rhombohedral Au3CuSc4 [R-3m, rhombohedral]
functional: r2SCAN
plasma energy ħω_p: 4.66 eV
vF,rms: 5.08 ×10⁵ m/s
product of resistivity and mean free path: 11.9 ×10⁻¹⁶ Ω m²
lowest plasma frequency ωp: 4.46 eV
ħω_p (max): 4.76 eV
electrical resistivity times electron mean free path (ρ·λ) for transport along the best axis: 11.6 ×10⁻¹⁶ Ω m²

Nd3NbO7 [Pnma]
functional: r2SCAN
electron density-of-states effective mass: 7.7 mₑ
CB effective density of states at 300 K: 5.4e+20 cm^-3
energy separation to the next conduction band: 0.00 eV
mh: 2.5 mₑ
density-of-states mass md* for holes: 3.1 mₑ
effective density of states in the valence band at 300 K: 1.4e+20 cm^-3

LaRu2Al3 [Cmcm]
functional: r2SCAN
Al 3p PDOS per atom integrated over occupied states: 2.0
DOS-weighted average of E − EF over occupied Al 3p states: -2.91 eV

triclinic C5H7N3OS2 [P-1, triclinic]
functional: r2SCAN+rVV10
bulk modulus: 16 GPa

cubic CuFeSc2 [Fm-3m, cubic]
functional: r2SCAN
reflectivity (450 nm): 36 %
reflectivity (550 nm): 60 %
reflectivity (633 nm): 65 %
reflectivity (650 nm): 65 %

trigonal Cl6LiRbU [P-31c, trigonal]
functional: r2SCAN+U
conduction-band effective mass parallel to the ab plane: 29 mₑ

C6H6NO6PZn [P21/m]
functional: r2SCAN+rVV10
formation enthalpy: -0.84 eV atom⁻¹

monoclinic AgCdInS3 [Cm, monoclinic]
functional: r2SCAN+rVV10 shifted to the HSE06 gap
refractive index along the b axis at 589 nm: 2.45
index of refraction at 589 nm along a principal axis tilted 9° from a: 2.64
refractive index (589 nm, nearly ⊥ ab plane): 2.69

Ir2ZrGa [I4/mmm]
functional: r2SCAN
interband ε2 at 3 eV: 23
interband ε2 at 5 eV: 15

orthorhombic Al2As2Cs2O7 [Imm2, orthorhombic]
functional: r2SCAN
electron band mass: 0.99 mₑ

tetragonal NiTaZr2 [P4/mmm, tetragonal]
functional: r2SCAN
shortest Zr–Ni bond length: 2.78 Å
shortest Zr–Ta bond length: 3.05 Å

trigonal Ba2Sb2Sr [P-3m1, trigonal]
functional: r2SCAN+rVV10
calculated smallest direct gap including spin–orbit coupling (SOC): 0.94 eV

hexagonal CrMoN2 [P63/mmc, hexagonal]
functional: r2SCAN
formation enthalpy: -0.64 eV atom⁻¹

K3LiZr3S8 [R-3m]
functional: HSE06
calculated Eg^dir: 1.90 eV
calculated band gap with SOC: 1.79 eV

monoclinic Al2La3Si4 [C2/m, monoclinic]
functional: r2SCAN
interband ε2 at 3 eV: 13
interband ε2 at 5 eV: 7.5

monoclinic La2Rh2Zn3 [C2/m, monoclinic]
functional: r2SCAN
mean atomic volume: 20.1 Å³/atom

YMgSn [I4/mmm]
functional: r2SCAN
average Bader charge of Y: 1.54 e
average Bader charge of Mg: 1.14 e
average Bader charge of Sn: -2.65 e

trigonal CdO6PtSb [P-31c, trigonal]
functional: r2SCAN
plasma energy ħω_p: 1.24 eV
vF,rms: 1.39 ×10⁵ m/s
product of resistivity and mean free path: 47.1 ×10⁻¹⁶ Ω m²
lowest plasma frequency ωp: 1.19 eV
ħω_p (max): 1.33 eV
electrical resistivity times electron mean free path (ρ·λ) for transport along the best axis: 39.8 ×10⁻¹⁶ Ω m²

monoclinic AgZn2 [Cm, monoclinic]
functional: r2SCAN
Ag 4d partial density of states at the Fermi level per eV per Ag atom: 0.035
Zn 3d partial density of states at the Fermi level per eV per Zn atom: 0.005

LiAm(CN2)2 [P21/m]
functional: r2SCAN shifted to the HSE06 gap
static refractive index n(0): 2.18
high-frequency dielectric constant: 4.75
optical constant n at 589 nm: 2.51
birefringence in the long-wavelength limit: 0.386
birefringence (λ = 589 nm): 0.494
E_onset (direct absorption, α = 1/μm): 2.20 eV

monoclinic CaIrLa2O6 [P21/c, monoclinic]
functional: r2SCAN
electron density-of-states effective mass: 6.6 mₑ
CB effective density of states at 300 K: 4.2e+20 cm^-3
separation between the lowest conduction band and the next one of the same spin: 0.00 eV
energy separation to the opposite-spin conduction band minimum: 2.46 eV
mh: 4.8 mₑ
density-of-states mass md* for holes: 7.2 mₑ

PtRh2Te2 [Ibam]
functional: r2SCAN
CIELAB lightness L*: 78
CIELAB a*: 3
yellowness (b*): 1
C*ab: 3

monoclinic N6Ru2Sr5 [C2/c, monoclinic]
functional: r2SCAN
product of resistivity and electron mean free path along the least favourable axis: 93.3 ×10⁻¹⁶ Ω m²

trigonal MnNiSe2 [P-3m1, trigonal]
functional: r2SCAN
spontaneous magnetization: 0.49 T